Computed values

compound, space group, system, functional, remark, result
Sc6SnGeN, F-43m, -, SCAN, -, density of states within about 0.4 eV of the Fermi level 1.010 states/eV per atom
MgZr2Rh, P4mm, "neutral Mg vacancy defect (Vac_Mg), 32 atoms/cell", DFT-r2SCAN, -, density of states within about 0.4 eV of the Fermi level 0.614 states/eV per atom
IrRhZnSi, F-43m, "(110) surface, 8.4 Å film", BEEF-vdW, -, work function 5.21 eV
Y2Ga4ScAlN8, Amm2, -, DFT-HSE06, -, energy of formation -0.98 eV per atom
Zr3Ni4Si4, Immm, "Ti replacing Zr (Ti_Zr) (12-fold site), substituted fraction x = 1/9", r²SCAN+rVV10, -, density of states within about 0.4 eV of the Fermi level 0.390 states/eV per atom
In2Te5(II), C2/c, "free-standing 2D crystal, 1-layer slab", MS-PBEl, -, electron affinity 3.85 eV
Li2TlAsS4, I-42m, -, SevenNet-0 (machine-learned potential), doubtful: it relaxed to a cell whose proportions differ from the given one's by over 8%, volume 23.0 Å³ per atom
AgCu9 (110) surface, P4/mmm, 5.5 Å slab, DFT-HSE06, -, work function 4.47 eV
NbMo2Se6, -, "neutral Nb-on-Mo antisite (site 2 of 2) in a sheet, 27-atom cell", BEEF-vdW, doubtful, work function 5.68 eV
Co3Ag2Cu2, R3m, -, WC, -, density of states within about 0.4 eV of the Fermi level 0.772 states/eV per atom; spin polarisation near the Fermi level -59.89 %; largest spin moment on one atom 1.697 μB
MgAu8Al2, P-1, -, TM, -, density of states within about 0.4 eV of the Fermi level 0.246 states/eV per atom
Ca2InGaN2, P4mm, "neutral H interstitial, 24-atom cell", HISS, doubtful, density of states within about 0.4 eV of the Fermi level 0.069 states/eV per atom
Pd4Cu5, I4/mmm, -, EAM (force field), -, volume 13.3 Å³ per atom
NaCl-type ScSe, -, "Pd replacing Sc (Pd_Sc), substituted fraction x = 1/16", MS-PBEl, doubtful: it includes the strain energy of another functional's geometry, substitution energy 0.88 eV
B1 NbC, -, "Sc replacing Nb (Sc_Nb), substituted fraction x = 1/16", DFT-HSE06, doubtful, substitution energy -0.46 eV
NiV2F12, P-1, "free-standing 2D crystal, 2-layer slab", HISS, -, largest spin moment on one atom 1.812 μB
Sc4PtNi2Au (11-20) surface, R-3m, 11.4 Å slab, DFT-PBEsol, -, work function 3.58 eV
Mg2Rh, I4/mcm, "Li substituting for Mg, 1 in 16", DFT-r2SCAN, -, substitution energy 0.71 eV
Rh4Ni3PtGe4, P-43m, -, PET-OMat-S (machine-learned potential), -, volume 15.2 Å³ per atom
Mg4CdTe5 (11-20) surface, R3m, 9.1 Å slab, DFT-r2SCAN, -, ionization potential 5.96 eV
TiAgAl2, I-4m2, "neutral Al antisite on the Ag site (Al_Ag), 36-atom supercell, referenced to the pure elements", r²SCAN+SOC, -, defect formation energy -1.14 eV
Nb3WC4, R-3m, "(11-20) surface, 7.8 Å film", DFT-HSE06, -, theoretical band gap 0.00 eV
Ti3In, Pm-3n, "neutral In antisite on the Ti site (In_Ti), 32 atoms/cell", DFT-PBEsol, -, density of states within about 0.4 eV of the Fermi level 1.321 states/eV per atom
NaBiF6, R-3, "Mg replacing Na (Mg_Na), substituted fraction x = 1/4", DFT-r2SCAN, doubtful, substitution energy -2.54 eV